LAK on r2SCAN geometries predicts that an In atom (bonded to 5 O; 2.65 Å from the defect) at interstitial H (charge -1; as a hydroxyl; nearest metals Ga at 2.4 Å, Zn at 2.6 Å, In at 2.6 Å, Ga at 3.0 Å and Ga at 3.1 Å) in low-density amorphous InGaZnO₄ (4.75 g/cm³) (remark: such values missed their lab check, which had only other elements; a learned potential made the glass; metals trap two of the electrons, and in HSE06 such forms are almost never as stable as charge +1; includes a lasting rearrangement of the glass) has a C_Q (e²qQ/h) of ¹¹⁵In of 216 MHz.